First-principles data

When defect complex of an oxygen vacancy and an added nitrogen atom near the a-La2O3/a-HfO2 heterointerface (z = 0.5 Å into amorphous HfO2, with z = 0 at interface 1) is calculated with HISS (remark: one site in one model; a metastable level in HSE06; the same calculation in HSE06 missed its lab check), the trap energy ET − EV for the 0/-1 transition, with respect to the a-La2O3 valence band is 2.08 eV.
When interstitial hydrogen near the interface between amorphous La2O3 and the underlying amorphous SiO2 (3.0 Å deep in the a-La2O3 layer measured from interface 2, with bonds to 1 La and 1 O when charged +1, and to 3 La when charged -1) is calculated with r²SCAN (remark: one site in one model; one charge is only metastable; the H stays a proton, with its electrons on the stack's own atoms; not converged with the cell's size; its depth differs with its charge; the same calculation in HSE06 missed its lab check), the trap energy ET − EV for the +1/0 transition, with respect to the a-La2O3 valence band is 4.14 eV.